DFT results

| crystal | space group | theory | R(450 nm) [%] | R(550 nm) [%] | R(633 nm) [%] | R(650 nm) [%] |
|---|---|---|---|---|---|---|
| monoclinic Ir2B3 | C2/m | r²SCAN | 43 | 45 | 47 | 47 |